{"formula": "NiSi(010) slab with one S atom substituted at the Si site 1.6 Å below its Ni/Si-terminated surface", "case": "axes chosen so that b < a < c", "xc": "BEEF-vdW on rescaled rev-vdW-DF2 geometries", "remark": "the same calculation in rev-vdW-DF2 missed its lab check on pure metals; metastable, as the impurity lies lower away from the site", "substitution energy (S taken from gaseous H2S minus H2, Si returned to solid Si) [eV]": 0.92, "segregation energy (from the like site 5.0 Å deep, negative if this site is favored) [eV]": -0.15}
{"formula": "Pd in place of one Si atom in the top plane of the Si-terminated hexagonal MoSi2(10-11) surface", "xc": "BEEF-vdW on rescaled rev-vdW-DF2 geometries", "remark": "the same calculation in rev-vdW-DF2 missed its lab check on pure metals", "substitution energy (Pd taken from solid Pd, Si returned to solid Si) [eV]": 0.31, "segregation energy (from the like site 4.5 Å deep, negative if this site is favored) [eV]": -1.22}
{"formula": "Zn_Cu defect 1.8 Å below the Cu(100) surface", "xc": "r2SCAN+rVV10 on rescaled rev-vdW-DF2 geometries", "remark": "the same calculation in rev-vdW-DF2 missed its lab check on pure metals", "substitution energy (Zn taken from solid Zn, Cu returned to solid Cu) [eV]": -0.23, "segregation energy (from the like site 5.4 Å deep, negative if this site is favored) [eV]": 0.04}
{"formula": "TiSi(210) slab with one Sn atom substituted at the Ti site 3.1 Å below its Si/Ti-terminated surface", "case": "a > c > b", "xc": "rev-vdW-DF2", "remark": "this method missed its lab check on pure metals", "substitution energy (Sn taken from solid α-Sn, Ti returned to solid Ti) [eV]": 3.84, "segregation energy (from the like site 5.1 Å deep, negative if this site is favored) [eV]": -0.72}
{"formula": "single Mg_Sc defect 4.8 Å beneath the Sc-terminated ScSi(010) surface", "case": "lattice constants c < a < b", "xc": "RPBE on rescaled rev-vdW-DF2 geometries", "remark": "the same calculation in rev-vdW-DF2 missed its lab check on pure metals; run without spin, though it may be magnetic", "substitution energy (Mg taken from solid Mg, Sc returned to solid Sc) [eV]": 1.66}
{"formula": "substitutional beryllium on an tantalum site in a-Ta4N", "case": "averaged over sites", "xc": "r2SCAN", "remark": "not checked against measurements; a learned potential made the glass", "substitution energy (against bulk Be and bulk Ta) [eV]": 0.74}
{"formula": "substitutional palladium on an zirconium site in a-Ru50Zr50", "case": "averaged over sites", "xc": "r2SCAN", "remark": "not checked against measurements; a learned potential made the glass; only 1 site gave a value", "substitution energy (against bulk Pd and bulk Zr) [eV]": 1.06}
{"formula": "substitutional In on the Ta site 3.7 Å below the N-terminated ε-TaN(10-11) surface", "xc": "RPBE on rescaled rev-vdW-DF2 geometries", "remark": "the same calculation in rev-vdW-DF2 missed its lab check on pure metals; metastable, as a structure with a displaced host atom lies lower", "substitution energy (In taken from gaseous InH3 minus 3/2 H2, Ta returned to solid Ta) [eV]": 3.32}
{"formula": "IrAl(110) slab with one Sc atom substituted at the Ir site 0.3 Å below its Al/Ir-terminated surface", "xc": "r2SCAN+rVV10 on rescaled rev-vdW-DF2 geometries", "remark": "the same calculation in rev-vdW-DF2 missed its lab check on pure metals", "substitution energy (Sc taken from solid Sc, Ir returned to solid Ir) [eV]": -0.36, "segregation energy (from the like site 4.4 Å deep, negative if this site is favored) [eV]": -1.91}
{"formula": "single Zr_Si defect 0.4 Å beneath the Si-terminated TaSi2(10-12) surface", "xc": "RPBE on rescaled rev-vdW-DF2 geometries", "remark": "the same calculation in rev-vdW-DF2 missed its lab check on pure metals", "substitution energy (Zr taken from solid Zr, Si returned to solid Si) [eV]": 0.55, "segregation energy (from the like site 4.2 Å deep, negative if this site is favored) [eV]": -1.23}
{"formula": "Si/Ti-terminated (131) surface of C54-type TiSi2 containing one Rh-on-Ti point defect 4.6 Å deep", "case": "a < b < c setting", "xc": "BEEF-vdW on rescaled rev-vdW-DF2 geometries", "remark": "the same calculation in rev-vdW-DF2 missed its lab check on pure metals", "substitution energy (Rh taken from solid Rh, Ti returned to solid Ti) [eV]": 0.33}
{"formula": "substitutional yttrium on an tantalum site in a-Ta50C25N25", "case": "averaged over sites", "xc": "RPBE on r2SCAN geometries", "remark": "not checked against measurements; a learned potential made the glass", "substitution energy (against bulk Y and bulk Ta) [eV]": 0.60}
{"formula": "substitutional Pd at the Ni site 3.8 Å below the Si-terminated NiSi2(111) surface", "xc": "RPBE on rescaled rev-vdW-DF2 geometries", "remark": "the same calculation in rev-vdW-DF2 missed its lab check on pure metals", "substitution energy (Pd taken from solid Pd, Ni returned to ferromagnetic solid Ni) [eV]": 0.61}
{"formula": "Sc_Ir defect 1.8 Å below the Ir(100) surface", "xc": "r2SCAN+rVV10 on rescaled rev-vdW-DF2 geometries", "remark": "the same calculation in rev-vdW-DF2 missed its lab check on pure metals; the real surface reconstructs, unlike this one", "substitution energy (Sc taken from solid Sc, Ir returned to solid Ir) [eV]": -2.43, "segregation energy (from the like site 3.8 Å deep, negative if this site is favored) [eV]": -0.35}
{"formula": "Mg_Mo defect 2.5 Å below the Mo(111) surface", "xc": "rev-vdW-DF2", "remark": "this method missed its lab check on pure metals", "substitution energy (Mg taken from solid Mg, Mo returned to solid Mo) [eV]": 1.28, "segregation energy (from the like site 5.2 Å deep, negative if this site is favored) [eV]": 0.00}
{"formula": "Ge on Ru's site in amorphous Ru72B28", "case": "mean over sites", "xc": "r2SCAN", "remark": "not checked against measurements; a learned potential made the glass", "substitution energy (against bulk Ge and bulk Ru) [eV]": 0.05}
{"formula": "Hf substituting for one Co atom at a depth of 1.9 Å in Co/Si-terminated CoSi2(110)", "case": "Hf moves off-site on relaxation", "xc": "RPBE on rescaled rev-vdW-DF2 geometries", "remark": "the same calculation in rev-vdW-DF2 missed its lab check on pure metals; a host atom moved far off its site; metastable, as the impurity lies lower away from the site", "substitution energy (Hf taken from solid Hf, Co returned to ferromagnetic solid Co) [eV]": 1.22, "segregation energy (from the like site 3.8 Å deep, negative if this site is favored) [eV]": -0.97}
{"formula": "Nb_Rh defect 3.7 Å below the Rh(100) surface", "xc": "r2SCAN+rVV10 on rescaled rev-vdW-DF2 geometries", "remark": "the same calculation in rev-vdW-DF2 missed its lab check on pure metals", "substitution energy (Nb taken from solid Nb, Rh returned to solid Rh) [eV]": -1.75}
{"formula": "CoAl(110) slab with one Rh atom substituted at the Co site 0.2 Å below its Al/Co-terminated surface", "xc": "BEEF-vdW on rescaled rev-vdW-DF2 geometries", "remark": "the same calculation in rev-vdW-DF2 missed its lab check on pure metals", "substitution energy (Rh taken from solid Rh, Co returned to ferromagnetic solid Co) [eV]": -1.17, "segregation energy (from the like site 4.1 Å deep, negative if this site is favored) [eV]": -0.39}
{"formula": "Sc_W defect 3.1 Å below the W(100) surface", "xc": "r2SCAN+rVV10 on rescaled rev-vdW-DF2 geometries", "remark": "the same calculation in rev-vdW-DF2 missed its lab check on pure metals", "substitution energy (Sc taken from solid Sc, W returned to solid W) [eV]": 0.27, "segregation energy (from the like site 4.6 Å deep, negative if this site is favored) [eV]": -0.54}
{"formula": "V-for-W substitution in amorphous Ni55W45", "case": "averaged over sites", "xc": "PBEsol on r2SCAN geometries", "remark": "not checked against measurements; a learned potential made the glass; only 1 site gave a value", "substitution energy (against bulk V and bulk W) [eV]": -0.26}
{"formula": "Nb substituting for one Si atom at a depth of 5.1 Å in Si/Ti-terminated Ti5Si3(0001)", "xc": "RPBE on rescaled rev-vdW-DF2 geometries", "remark": "the same calculation in rev-vdW-DF2 missed its lab check on pure metals", "substitution energy (Nb taken from solid Nb, Si returned to solid Si) [eV]": 3.28}
{"formula": "Au on W's site in amorphous W50Si20N30", "case": "mean over sites", "xc": "RPBE on r2SCAN geometries", "remark": "not checked against measurements; a learned potential made the glass", "substitution energy (against bulk Au and bulk W) [eV]": 1.67}
{"formula": "substitutional lanthanum on an palladium site in a-Pd80Si20", "case": "averaged over sites", "xc": "r2SCAN", "remark": "not checked against measurements; a learned potential made the glass", "substitution energy (against bulk La and bulk Pd) [eV]": -1.03}